First-principles data

substitutional Cr on the Mo site with an adjacent H adatom in freestanding single-layer 2H-MoS2 / rev-vdW-DF2 / most stable charge with Fermi level in mid gap 0.00 e